Computed values

Q: What does r²SCAN give for bcc Mo symmetric tilt Σ9 (114)/[1-10] GB with W solute (solute on the Mo site 3.4 Å away from the interface plane, boundary area of 0.84 nm² per solute atom) (remark: this method missed its lab check)?
A: The segregation energy relative to a substitutional site in bulk Mo (negative = favorable segregation) is 0.01 eV.